Calculated properties

Q: What does TASK on r2SCAN geometries give for 4H-SiC (P63mc) with Al on 0.781% of the Si sites (3.8×10²⁰ cm⁻³) (periodic array of neutral dopants, site beside 4 C (hexagonal), at the undoped r2SCAN lattice, site symmetry 3m, no spin-orbit coupling) (remark: the same calculation in HSE06 missed its lab check; another form is close in energy, and other methods may prefer it)?
A: The hole optical effective mass along c from the rigid bands of the pristine host at equal carrier density is 1.13 m_e and the hole optical effective mass perpendicular to c from the rigid bands of the pristine host at equal carrier density is 1.14 m_e.

Task: estimate the HSE06 (relaxed in HSE06) result for an O2_i molecule in a-In-Ga-Zn-O at an In:Ga:Zn atomic ratio of 1:1:4 (at a site beside a void where it rests at charge 0 as a triplet O2 molecule, with O bonded to Zn at 2.41 Å, and O bonded to Zn at 2.22 Å) (remark: a learned potential made the glass; not checked against measurements, and a related check on crystals missed; one site in one model).
Answer: (0/2-) transition level below the conduction band 0.44 eV, (0/-) acceptor level below the conduction band 0.91 eV and (-/2-) double acceptor level below the conduction band -0.03 eV

Q: What does HSE06 hybrid DFT give for a vacancy next to a vacancy (V_Si–V_Si) in c-Si (charge -1, spin 1/2, about Cs symmetry, nucleus: Si with 3 Si at 2.36 to 2.40 Å, 3.58 Å from the atom with the most spin, mean of 2 alike) (remark: the ground state is unsure; may not be the lowest state of this charge; may be spin-contaminated; not the lowest state that a search found; the isotropic part lacks core polarization)?
A: The ²⁹Si A-tensor principal component of least magnitude is -368 MHz, the intermediate-magnitude principal value of the ²⁹Si hyperfine tensor is -370 MHz and the largest-magnitude principal component of A(²⁹Si) is -430 MHz.

Task: estimate the harmonic transition-state theory on RPBE//rev-vdW-DF2 result for the elementary step SiH2Cl* → SiH2* + Cl* on the Ni-terminated (100) surface of δ-Ni2Si (axes b < a < c).
Answer: lg(k_fwd/s⁻¹) at 200 °C 7.4, lg(k_fwd/s⁻¹) at 300 °C 8.4, lg(k_fwd/s⁻¹) at 400 °C 9.0 and log10(k_rev/s⁻¹) at 300 °C, per site at unit coverages 10.7

Task: estimate the ωB97M-V//ωB97X-D3(BJ) result for the gas-phase ligand exchange Ir(acac)(CO)2 + Zn(C2H5)2 → Ir(C2H5)(CO)2 + Zn(C2H5)(acac) (acac: acetylacetonate) (remark: not checked against measurements).
Answer: enthalpy change of the reaction at 298 K 18.6 kJ/mol, ΔGr at 1 bar and 100 °C 15.7 kJ/mol, ΔGr at 1 bar and 200 °C 14.7 kJ/mol, ΔGr at 1 bar and 300 °C 13.7 kJ/mol and ΔGr at 1 bar and 400 °C 12.7 kJ/mol

Task: estimate the optB88-vdW//r2SCAN+rVV10 result for bis(cyclopentadienyl)ruthenium adsorbed on a full inhibitor layer of ethanol (bound by EtOH → C2H5O* + ½ H2; 6.7 per nm²), less one molecule per cell, on clean TiN(100) surface (1.78 nm² cell) (remark: not checked against measurements; its electronic state is in doubt).
Answer: molecular adsorption energy (negative if bound) -0.88 eV

Task: estimate the HSE06 on r2SCAN geometries result for a Zn atom (bonded to 4 O; 3.36 Å from the defect) at an O vacancy holding one H (charge +1; as H on metal; the missing O was bonded to 2 In and 1 Zn; nearest metals Zn at 1.8 Å, In at 2.1 Å, In at 2.1 Å, Ga at 3.3 Å and Zn at 3.5 Å) in amorphous InGaZnO4 (cooled at 3 K/ps) (remark: such values missed their lab check; a learned potential made the glass).
Answer: ⁶⁷Zn quadrupolar coupling constant C_Q -27.1 MHz

Q: What does ωB97X-D3(BJ) give for gaseous Ru(CO)4(NMe3) (name: tetracarbonyl(trimethylamine)ruthenium)?
A: The vibrational zero-point energy is 4.308 eV.

Task: estimate the r2SCAN+rVV10 result for a single Cu adatom on monolayer 1T-SnS2 (unreacted with the surface) (remark: this method missed its lab check).
Answer: E_bind vs. free atom (> 0 if bound) 3.17 eV

Q: What does r2SCAN+rVV10 give for Al0.83Sc0.17N in the flat-layer P6_3/mmc-type hexagonal structure (planarity imposed), 8.33% of cation sites occupied by Y (stress-free, one quasi-random Al36Sc8Y4N48 cell)?
A: The average effective coordination number of Al is 4.5, the average length of bonds to Al is 1.972 angstrom, the average effective coordination number of Y is 4.9, the average length of bonds to Y is 2.211 angstrom, the average effective coordination number of Sc is 4.8 and the average length of bonds to Sc is 2.105 angstrom.

Task: estimate the DFT-LDA result for rutile-phase TiO2 containing 1 Al in place of Ti and 1 F in place of O per 8 formula units (lowest arrangement found, (101) film clamped to the lattice of IrO2, space group P1, the ideal rutile cell's axes, single domain at 0 K and fixed strain) (remark: the same calculation in r2SCAN+rVV10 missed its lab check; for one orientation of the dopants; undoped rutile TiO2 comes out much too soft).
Answer: smallest eigenvalue of the static dielectric tensor 65.6, intermediate principal static dielectric constant 97.0 and static dielectric constant εs (largest principal component) 116

Q: What does PBEsol on r2SCAN+rVV10 geometries give for a freestanding (112)-oriented tetragonal ZrO2 (P42/nmc) thin film with a thickness of 8 cation layers (indexed on a 3.6 × 3.6 × 5.2 Å cell, with 1 × (O replaced by NH) on each face per 37 Å² cell) (remark: not checked against measurements; it may have no barrier to the lower form; sensitive to the arrangement of H; only metastable)?
A: The size of the vacuum-level shift from one face to the other is 0.01 eV.

Task: estimate the r2SCAN+rVV10 result for vacancy-compensated Ba-doped ZrO2 (monoclinic, P21/c) with 3.12% Ba on cation sites and 1.56% vacancies on O sites (clamped to the polar phase's (111) plane at +3% biaxial strain, in its own lowest orientation, one quasi-random Zr31BaO63 cell).
Answer: volume per cation 34.70 Å³ and mean of the two in-plane normal stresses (positive in tension) 0.8 GPa

Task: estimate the r2SCAN+rVV10 result for AlEt3 adsorbed on hydroxylated rutile SnO2(110), with 4.7 terminal OH and 4.7 bridging OH per nm² (coverage 0.78 per nm², intact) (remark: not checked against measurements; the gap nearly closes, so it's sensitive to the cell and method; depends on the slab's thickness; counts from the monomer, though the vapour can be largely dimers; at best metastable, as a reacted form is lower in r2SCAN+rVV10).
Answer: Ead (negative values indicate attraction to the surface) -1.50 eV

Q: What does r2SCAN+rVV10 give for the reaction HfCp(NMe2)3 → C11H22HfN3* + H* (by C-H scission; HfCp(NMe2)3 = (cyclopentadienyl)tris(dimethylamido)hafnium) at a full inhibitor layer of pyrrole (bound by pyrrole → C4H4N* + ½ H2; 4.7 per nm²) on bare W(110) (1.48 nm² cell)?
A: The Bader charge of the reacting W atom at the transition state is 0.48 e, the Bader charge of the reacting C atom at the transition state is 0.50 e and the Bader charge of the reacting H atom at the transition state is -0.23 e.

Task: estimate the r2SCAN + a Boltzmann size-effect model result for B2 ScCu in Pm-3m ((110) top surface, current in that plane and perpendicular to [001], single crystal with fully diffuse surfaces) (remark: not checked against measurements; its bulk resistivity comes from a calculation that missed its lab check).
Answer: square-wire resistivity at 295 K and 5 nm linewidth 41.0 μΩ cm, square-wire resistivity at 295 K and 10 nm linewidth 31.3 μΩ cm and square-wire resistivity at 295 K and 20 nm linewidth 26.6 μΩ cm

Q: What does DFT (PBEsol) give for the band of the skeletal bend at Mo bonded to five C and O (mixed with the skeletal bend at O bonded to C and Hf; skeletal bend at C bonded to Mo and O; the 3rd highest in wavenumber of 3 such; one mode per cell) at the reacting site after the step Mo(CO)6 → Mo(CO)5* + CO on (-111) facet of monoclinic HfO2 hydroxylated to 2.3 terminal and 2.3 bridging OH sites per nm² (1.3 nm² cell) (remark: not checked against measurements; the product may have lower forms; rough, from few k-points)?
A: The in-plane IR intensity per cell (x + y) is 7.0 km/mol.

Task: estimate the r2SCAN meta-GGA result for a Ga atom (bonded to 4 O and 1 H; to 5 O without the defect; 1.82 Å from the defect) at an O vacancy holding one H (charge +1; as H on metal; the missing O was bonded to 2 Ga and 1 Zn; nearest metals Ga at 1.7 Å, Ga at 1.9 Å, Zn at 2.0 Å, In at 3.2 Å and Zn at 3.4 Å) in amorphous 1:1:2 indium-gallium-zinc oxide (remark: not checked against measurements; a learned potential made the glass; without the cell's charged background, about 0.2 eV higher per unit of positive charge; with the core hole its sign may differ).
Answer: ΔEB(Ga 1s, initial state) with respect to the pristine-film Ga average 0.84 eV and initial-state Ga 1s core-level binding energy shift relative to the same atom in the defect-free structure 1.05 eV

Q: What does LAK on r2SCAN geometries give for a Ga atom (bonded to 4 O; 3.79 Å from the defect) at an O vacancy (charge +2; the missing O was bonded to 2 In and 1 Zn; nearest metals In at 2.2 Å, In at 2.5 Å, Zn at 2.7 Å, Ga at 3.4 Å and Ga at 3.5 Å) in amorphous 1:3:2 indium-gallium-zinc oxide (remark: such values missed their lab check; a learned potential made the glass; includes a lasting rearrangement of the glass; the sign means little, as η is near 1)?
A: The NQCC C_Q for Ga-71 is -19.0 MHz.

Q: What does HSE06 hybrid DFT give for interstitial Na (Na_i) in hexagonal BN (remark: a lower state may be missing; a further charge may be stable; this method missed its lab check)?
A: The max. stable charge state q is 1 e and the lowest stable net charge is 0.00 e.

Task: estimate the ωB97M-V/SMD//B3LYP-D4 with 12 explicit outer waters result for aqueous [GaI(H2O)5]²⁺ (octahedral, singlet).
Answer: net IAO charge on the outer-sphere waters 0.76 e

Task: estimate the CCSD(T)//ωB97X-D3(BJ) result for gaseous NBr3 (name: nitrogen tribromide).
Answer: vertical ionization energy 9.75 eV

Q: What does rev-vdW-DF2//PBE0-D3(BJ) give for the gas-phase reaction Al(CH3CH(CH2)CH3)I2 → AlI2 + CH3CH(CH2)CH3 (remark: not checked against measurements)?
A: The reaction enthalpy ΔrH at T = 298 K is 293.6 kJ/mol.

Task: estimate the PBEsol ΔSCF on r2SCAN+rVV10 geometries result for a surface Ni atom (bonded to 4 Si, and to Cl of the adsorbate; 0.3 Å above the adsorbate-free surface's top heavy atom; one of 2 alike) beside reacted SnCl4 (split into Cl2Sn (on Ni and Si) and 2 × Cl (on Si)) on NiSi(010) (clean surface, Pnma indexing, b = shortest axis) (coverage 0.89 per nm²) (remark: its lab check passed, but had no case like this; the thin slab distorts; the surface is metastable, as it has a lower form; its calibration, in a metal, may not carry over; other products may be lower).
Answer: BE(Ni 2p3/2) relative to the Fermi edge with single-line experimental calibration 852.79 eV